compound & space group & system & functional & remark & result \\
\hline
Lu2CN2O2 & P63/mmc & - & GGA-PBEsol & - & E_f -2.22 eV/atom \\
KRb3Li4Te4 & I4mm & ε_biax = -1.5% in the (001) plane & HSE & - & calculated bandgap 3.11 eV \\
Ni3Sn & Fm-3m & - & WC & - & D(E) averaged from about 0.2 eV below to about 0.2 eV above EF 0.684 states/eV per atom; avg. Fermi velocity vF 4.747 10⁵ m/s \\
Rb2ZnSnTe4 & I-42m & -1% uniaxial strain along [001] & HSE & - & calculated bandgap 1.59 eV \\
Ba3SrMg4 & P4/mmm & - & WC & doubtful: it includes the strain energy of another functional's geometry & E_f -0.06 eV/atom \\
AgIn8 & I4/mmm & - & BLYP & - & D(E) averaged from about 0.2 eV below to about 0.2 eV above EF 0.461 states/eV per atom \\
CsVSe2 & C2/c & collinear AFM, moments changing sign from one (010) plane to the next & LDA & doubtful: it includes the strain energy of another functional's geometry & total energy referenced to the ferromagnetically initialised calculation -1.74 meV per V atom \\
In4Al3P4As3 & R3m & at 1.5 GPa & r²SCAN & doubtful & conduction-band effective mass 0.12 m_0 \\
LaSc3Co4Ge2Si2 & I4mm & ε_biax = -1% in the (001) plane & HSE & - & D(E) averaged from about 0.4 eV below to about 0.4 eV above EF 0.272 states/eV per atom \\
PtPd15 & P-6m2 & - & r²SCAN & - & ρ_calc 12.39 g/cm³; mean nearest-neighbor separation 2.739 Å; unit-cell parameter a 5.486 Å; unit-cell edge length c 9.211 Å; average nearest-neighbor distance at the 12-coordinate Pd site 2.769 Å \\
Sn2Ge3 & R3m & - & PET-OMat-S (machine-learned potential) & - & average volume per atom 28.8 Å³/atom \\
FeTi2Si2 & P4/mbm & +1.5% biaxial strain in the (100) plane, other dimensions held & GGA-PBEsol & - & magnetic moment 0.17 Bohr magnetons per atom \\